With HSE06 at r2SCAN's lattice, we obtain for substitutional N next to substitutional Mg in carbon (C) [Fd-3m, #227] (charge +1, C3v symmetry) an average distance between the defect N atom and 3 neighboring C atoms of 1.484 Å.